Calculated properties

r²SCAN run on amorphous indium gallium zinc oxide with an atomic ratio of In:Ga:Zn = 1:2:1, Ga atom (with a share of the trapped electrons; neighbours O at 1.85, 1.92 and 1.97 Å; nearest metal Zn at 2.44 Å; 1.44 Å from the defect) at an O vacancy holding one H (charge -1; as H on metal; the missing O was bonded to 3 Ga; nearest metals Ga at 1.4 Å, Zn at 2.0 Å, Ga at 2.3 Å, Zn at 3.0 Å and Ga at 3.2 Å) (remark: not checked against measurements; a learned potential made the glass; metals trap two of the electrons, and in HSE06 such forms are almost never as stable as charge +1; without the cell's charged background, about 0.2 eV higher per unit of positive charge; with the core hole its sign may differ) finished: initial-state contribution to the Ga 1s binding energy shift from the average over Ga atoms in the defect-free film = -0.15 eV, Ga 1s binding energy shift without final-state effects, relative to the same atom in the absence of the defect = -0.05 eV
r²SCAN run on Pca2₁ HfO₂ with Lu on 3.12% and Nb on 3.12% of the cation sites, zero stress, single Hf₃₀LuNbO₆₄ SQS, lowest-energy unconstrained switching path found, 32 f.u. reversed (remark: not checked against measurements) finished: switching barrier Eb = 63.1 meV per formula unit
LAK + Landauer transport run on asymmetric 52.2° grain boundary (5 -11 3)/(-5 -9 7) (Σ31) in bcc W (remark: the same calculation in r2SCAN missed its lab check) finished: specific resistance = 1.74 fΩ m², mean probability of electron backscattering into the (5 1̄1 3) grain for incidence from that grain = 56.6 %, mean probability of electron backscattering into the (5̄ 9̄ 7) grain for incidence from that grain = 55.9 %, area-normalized Landauer conductance = 0.3239 ×10¹⁵ S/m²
r2SCAN on r2SCAN+rVV10 geometries run on α-cristobalite SiO2(101) with 4.9 single silanols per nm², C atom (in CH4AlO; bonded to 3 H and Al) of the adsorbed product of the step O-AlMe2* + H2O → O-AlMe(OH)* + CH4 (earlier: AlMe3 monomer binds at O-H and loses Me as CH4), coverage 0.61 per nm² (remark: the product may have lower forms) finished: Bader charge on C in the ground state = -0.70 e, QTAIM charge of C in the presence of the core hole, including the hole's charge = -1.36 e, increase in the adsorbate's Bader electron population with the core hole (an overestimate of the charge transfer) = 0.09
r²SCAN run on monoclinic (P21/c) HfO2 with Mn on 9.38% of the cation sites and compensating vacancies on 4.69% of the O sites, stress-free, one quasi-random Hf29Mn3O61 cell (remark: not checked against measurements) finished: average high-frequency dielectric constant ε∞ = 4.48
r2SCAN+rVV10 run on antiparallel bilayer of SnS2 with its upper layer shifted 1/6 of the cell's long diagonal from AbC CbA stacking, sites lettered from the bottom, anions in capitals, AbC AcB is at 1/3 (remark: not checked against measurements) finished: total energy relative to the AbC AcB stacking = 47.90 meV per unit cell, interlayer distance between facing atomic planes = 3.487 Å, electrostatic potential step Δφ across the slab (vacuum above minus below) = 0.3 mV
HSE06 run on monoclinic HfO₂, Hᵢ–F_O pair, O sublattice position coordinated by 4 Hf atoms, mean separation 2.20 Å, total spin magnetization 1 μB (charge state -1), 0 μB (charge state -2), metastable state of the -1 defect (remark: it has rearranged away from the named sites; one charge is never the lowest (negative U); the host also self-traps holes; such energies were too low in their lab check) finished: vertical emission energy for radiative capture of a hole by the defect in charge state -2 = 4.28 eV
rev-vdW-DF2 run on Si adatom layer on CoSi(100) terminated by both Co and Si atoms, 1.17 nm² surface supercell (remark: not checked against measurements) finished: integral formation energy per adsorbate at 0.9 nm⁻², SiH₄(g)/H₂(g) references = -0.31 eV, integral formation energy per adsorbate at 2.6 nm⁻², SiH₄(g)/H₂(g) references = -0.44 eV, integral formation energy per adsorbate at 12.8 nm⁻², SiH₄(g)/H₂(g) references = -0.42 eV, integral formation energy per adsorbate at 13.7 nm⁻², SiH₄(g)/H₂(g) references = -0.40 eV, integral formation energy per adsorbate at 15.4 nm⁻², SiH₄(g)/H₂(g) references = -0.34 eV
r2SCAN+rVV10 run on layered hexagonal AlN kept flat, O substituting on 12.5% of the anion sites, with vacancies on 4.17% of the cation sites compensating, unstrained Al₄₆N₄₂O₆ supercell finished: mean Al charge state from Bader partitioning, positive for electron loss = 2.53 e, mean N charge state from Bader partitioning, positive for electron loss = -2.52 e, mean O charge state from Bader partitioning, positive for electron loss = -1.75 e
PBEsol run on cubic RuAl (Pm3̄m), randomly distributed substitutional Cl on Ru sites, 6.1 defects per 100 lattice sites, i.e. 12% of the Ru sublattice (remark: many defects may have changed form on relaxing) finished: RMS atomic displacement from lattice sites = 0.22 Å, largest principal strain against the perfect crystal at equal volume (in any cell, uncertain by up to 2 points) = 0.5 %
r2SCAN + Boltzmann transport with a constant mean free path run on orthorhombic TaNi₂TeSe (Pnma), r2SCAN-relaxed structure, b < a < c (remark: this method missed its lab check; without dispersion, so weakly bound layers or chains may lie too far apart; a component's sign depends on the scattering that is assumed; so anisotropic that a polycrystal's value can lie far from the mean; numerically unsure, as it hardly conducts in one direction) finished: 295 K ordinary Hall coeff. (low field, B along a, − for electrons, + for holes) = 4.46 ×10⁻¹⁰ m³/C, low-field Hall coefficient R0 for H ∥ b at T = 295 K = 0.780 ×10⁻¹⁰ m³/C, ordinary weak-field Hall coefficient at 295 K with the field along the c axis (negative for electron-like carriers) = 5.64 ×10⁻¹⁰ m³/C, ordinary RH at 295 K (low-field limit, directional average, negative if electron-like) = 3.63 ×10⁻¹⁰ m³/C
PBE0-D3(BJ) on r2SCAN+rVV10 geometries run on vitreous Al₂O₃, reaction Al-O + CH3OH → Al-OCH3 + H-O of one molecule with one Al-O bond, attack on Al bonded to 5 O, cleaving one typical 1.77 Å bond to O that links 3 Al, at 127° and 130° to that bond (remark: the same calculation in r2SCAN+rVV10 missed its lab check on reaction energies; a learned potential made the glass; other bonds change too; the search is unsure in glasses with a metal; the molecule splits at another bond first) finished: ΔE_rxn (vs. free molecule + empty glass, negative = favourable) = 1.95 eV
ωB97M(2)//PBE0-D3(BJ) run on gas-phase reaction HfCl3(NEt2) → HfHCl3 + EtN=CHMe (remark: not checked against measurements; the saddle lies below the separated products) finished: one-step activation enthalpy at 298 K = 172.2 kJ mol⁻¹
HSE06 run on interstitial Cl in non-crystalline In-Zn oxide of metal ratio In:Zn = 5:1, at a site where it relaxes in charge state -1 to a chloride ion with Cl–In bond lengths of 2.56, 2.76 and 2.94 Å, Fermi level at the CBM, relative to ½Cl₂ (remark: a learned potential made the glass; not checked against measurements; one site in one model) finished: defect formation energy E^f[X^q] for q = -1 = -0.49 eV
PBEsol run on rutile TiO2 with 1 Al for Ti and 1 Sb for Ti in 8 formula units, lowest arrangement found, stress-free, space group Cm, the ideal rutile cell's axes a ≤ b (remark: not checked against measurements; functionals disagree on whether it's polar; the cell is polar, so this may be a frozen ferroelectric's response; undoped rutile TiO2 comes out much too soft; includes local shifts around the defects) finished: P_ionic from formal oxidation states = 6.4 μC/cm2
HSE06-D3//r2SCAN+rVV10 run on SO₂/Si(100)-(2×1) with OH and H on opposite ends of each dimer and every OH on the same side of the row, coverage 0.85 × 10¹⁴ cm⁻², molecular state (remark: not checked against measurements; at best metastable, as a reacted form is lower in r2SCAN+rVV10) finished: adsorption energy (negative if bound) = -0.54 eV
PBE0-D3(BJ) run on the gas-phase reaction GeF4(SMe2) → GeF4 + Me2S (remark: not checked against measurements) finished: bond-breaking enthalpy at 298 K = 46.8 kJ mol⁻¹, reaction entropy at 298 K and 1 bar = 146 J/(mol K)
PBEsol + Landauer transport run on H at the (114)[11̄0] Σ9 STGB of bcc Mo, interstitial, 4.75 solute atoms/nm² (remark: the same calculation in r2SCAN missed its lab check on pure metals' clean boundaries) finished: ΔγGB (specific resistance change from the clean GB) = -0.092 fΩ m², specific resistance = 0.749 fΩ m², mean electron reflection probability = 48.7 %, area-normalized Landauer conductance = 0.6499 ×10¹⁵ S/m²
HSE06 run on wurtzite ZnO, Vac_Zn–Ga_Zn pair, charge 0, spin 1/2, about C1 symmetry, nucleus: Zn with 4 O at 1.92 to 2.01 Å, 2.01 Å from the atom with the most spin (remark: the isotropic part lacks core polarization) finished: ⁶⁷Zn A-tensor principal value closest to zero = -13.1 MHz, intermediate-magnitude principal value of the ⁶⁷Zn hyperfine tensor = -19.1 MHz, zinc-67 hyperfine interaction along the principal axis of strongest coupling = -20.2 MHz
r2SCAN + T-matrix and Boltzmann transport run on rhombohedral ZnInGaO₄ (R3m), Mgᵢ, ordered cell, q = +2, no phonon-electron scattering, n_def = 1e20 cm⁻³, isotropic average (remark: this method missed its lab check on dopants that give free carriers; the defect's scattering is probably a little low; the real, disordered material conducts heat much less well) finished: κL (300 K, massless defect, IFC perturbation only) = 19.5 W/mK
r²SCAN run on amorphous In-Zn oxide (In:Zn = 1:1), O atom (bonded to 1 In and 3 Zn; 3.76 Å from the defect) at interstitial H (charge -1; as H on metal; nearest metals In at 1.8 Å, Zn at 1.9 Å, In at 2.5 Å, In at 2.8 Å and Zn at 2.8 Å) (remark: such values missed their lab check; a learned potential made the glass; usually not the lowest form at this charge) finished: ¹⁷O C_Q = -1.58 MHz, EFG tensor asymmetry = 0.62
r²SCAN run on ZrTe (P-6m2), r2SCAN structure (remark: its Fermi surface is small, so slight doping could change this greatly) finished: ballistic conductance per unit area across the (0001) plane = 0.0499 ×10¹⁵ S/m², ballistic conductance per unit area across the (101̄0) plane = 0.0424 ×10¹⁵ S/m², ballistic conductance per unit area across the (112̄0) plane = 0.0428 ×10¹⁵ S/m², ballistic conductance per unit area across the (101̄1) plane = 0.0505 ×10¹⁵ S/m²
r2SCAN-D4/SMD//B3LYP-D4 run on Si-C bond-breaking step in wet etching of low-k SiCOH (modeled by the Si(OSiH₃)₃-CH₃ cluster) by HF in water, direct mechanism with no adduct intermediate, 3 additional explicit waters, etchant concentration 1 mol/L (remark: this method missed its lab check) finished: ΔG‡ at 25 °C (maximum rise in G from the reactants or any prior minimum) = 158.5 kJ mol⁻¹, log10 of the pseudo-first-order Eyring rate constant per bond in s⁻¹ at 25 °C and 1 mol/L etchant = -15.0
RPBE on r2SCAN+rVV10 geometries run on lone cobalt adatom on suspended monolayer graphene with a subnanometre one-ring pore (six C atoms removed) whose 6 edge atoms are each capped by one fluorine atom (remark: the same calculation in r2SCAN+rVV10 missed its lab check) finished: ETS − E_free atom for penetration through the sheet = 0.29 eV, energy change from an adatom on the pristine sheet to the transition state for crossing the sheet = 0.43 eV
optB88-vdW//rev-vdW-DF2 run on dissociation of adsorbed CH₃CH(C)CH₃ into adsorbed CH₃C(C)CH₃ and H on the Al/Ni-terminated NiAl(110) surface (remark: not checked against measurements) finished: ΔE_rxn (species adsorbed separately) = 0.21 eV
r2SCAN with HSE06 band edges run on cubic Y₂O₃ (Ia3̄), Ba_Y, Wyckoff site 8a, coordination number 6 with O ligands, mean distance 2.28 Å, each chemical potential equal to the energy per atom of the pure element (remark: not converged with the cell's size; not checked against measurements) finished: formation energy for EF in the middle of the band gap = 4.09 eV, ground-state defect charge for EF − EV = Eg/2 = -1 e
r2SCAN molecular dynamics run on clean Cu(111), one impact of a neutral 50 eV Ar atom, normally incident on a substrate at 0 K, aimed 0.1 Å off the outermost copper atom, along a line 0.10 Å from top-layer copper and 1.36 Å from copper 2.1 Å beneath the top, depths from the outermost substrate atom, negative on the vacuum side (remark: one trajectory, not a mean) finished: kinetic energy carried by the projectile 0.8 fs into the trajectory = 50.02 eV, kinetic energy carried by the projectile 5 fs into the trajectory = 49.96 eV, kinetic energy carried by the projectile 9.2 fs into the trajectory = 49.77 eV, kinetic energy carried by the projectile 13.4 fs into the trajectory = 48.53 eV, kinetic energy carried by the projectile 17.8 fs into the trajectory = 34.25 eV, kinetic energy carried by the projectile 20.9 fs into the trajectory = 4.74 eV
HSE06 run on beta-Ga₂O₃ (C2/m), Li_Ga, lowest-energy configuration for each charge state (remark: not checked against measurements) finished: defect relaxation volume in charge state -2 at EF = E_VBM = 3.6 Å³, V_rel (q = -2, EF = CBM) = -11.2 Å³, dE_f/dε_∥ ((001) biaxial strain, tension positive, charge state -2, EF = E_VBM) = -52 meV/%, strain derivative of the defect formation energy under uniaxial tension along [100], charge state -2, Fermi level at the VBM = -7 meV/%
HSE06 on r2SCAN geometries run on 4H polytype of SiC (P6₃mc) with boron substituted for 2.08% of its silicon atoms (1.0×10²¹ dopants per cm³), dopants: neutral and periodic, site: hexagonal, neighbors: 4 C, lattice: undoped r2SCAN, site symmetry: 3m, SOC: off (remark: this method missed its lab check; another form is close in energy, and other methods may prefer it) finished: theoretical energy gap change due to doping, between the band edges of host character = -0.082 eV
r²SCAN run on monoclinic (P21/c) Hf0.5Zr0.5O2 with Ce on 6.25% of the cation sites, clamped to the polar phase's (001) plane at -1% biaxial strain, in its own lowest orientation, one quasi-random Hf15Zr15Ce2O64 cell (remark: not checked against measurements) finished: mean static dielectric constant at fixed strain = 19.3, static ε^S33 in the film frame, long axis along the normal and twofold axis in the plane = 16.5, average high-frequency dielectric constant ε∞ = 4.85, smallest principal component of the clamped static dielectric tensor = 16.2, intermediate principal value of the clamped static dielectric tensor = 20.4, highest principal component of the static clamped-strain permittivity = 21.2
ωB97X-D3(BJ) run on gaseous SiHClI, name: chloroiodosilyl radical finished: internuclear separation R(Si–H) = 1.485 Å, internuclear separation R(Si–Cl) = 2.048 Å, internuclear separation R(Si–I) = 2.409 Å, Cl–Si–H valence angle = 107 deg, Cl–Si–I valence angle = 111 deg, H–Si–I valence angle = 109 deg
LDA on r2SCAN+rVV10 geometries run on short-circuited Al(111)/wurtzite AlN(0001)/Al(111) capacitor, film thickness 10 cation planes, face-centered cubic aluminum strained in-plane to match the film, atomically sharp interfaces, single-domain state (remark: the same calculation in HSE06 missed its lab check; an electrode reconstructed) finished: n-type Schottky barrier with polarisation pointing away from the interface = 1.90 eV, n-type SBH (polarization into the interface) = 1.95 eV, hole barrier height for polarization directed away from the interface = 2.42 eV, hole Schottky barrier height with polarization pointing toward the interface = 2.37 eV